formula  symmetry  case  method  remark  result
InGaZnO$_{4}$  P2/m, no. 10  P-for-O substitution, row-wise ordering of Ga and Zn, pseudo-C1 defect with charge q = +2 and electron spin S = 1/2, O lattice site with a coordination shell of 2 Ga and 2 Zn at ⟨d⟩ = 2.03 Å  PBEsol on HSE06 geometries  this charge is never the stable one  total net spin on gallium atoms 0.05 electrons; total net spin on indium atoms 0.01 electrons; total net spin on oxygen atoms 0.38 electrons; total net spin on phosphorus atoms 0.43 electrons; total net spin on zinc atoms 0.13 electrons
α-GaN  -  Sb-for-Ga substitution, q = +1, S = 1/2, approximately C_3v symmetry  PBEsol on HSE06 geometries  -  total net spin on gallium atoms 0.09 electrons; total net spin on nitrogen atoms 0.72 electrons; total net spin on antimony atoms 0.18 electrons
β-Ga$_{2}$O$_{3}$  C2/m, no. 12  vacancy-Ti pair (V$_{Ga}$–Ti$_{Ga}$), charge 0, spin 1, on the Ga site with 4 O at a mean 1.84 Å and the Ga site with 4 O at a mean 1.84 Å, about C2h symmetry  DD-PBE0 on HSE06 geometries  -  total net spin on gallium atoms -0.03 electrons; total net spin on oxygen atoms 2.03 electrons; total net spin on titanium atoms 0.00 electrons
beta-Si$_{3}$N$_{4}$  -  Ga-for-Si substitution, q = 0, S = 1/2, approximate Cs symmetry  HSE  -  total net spin on gallium atoms -0.01 electrons; total net spin on nitrogen atoms 1.01 electrons; total net spin on silicon atoms 0.00 electrons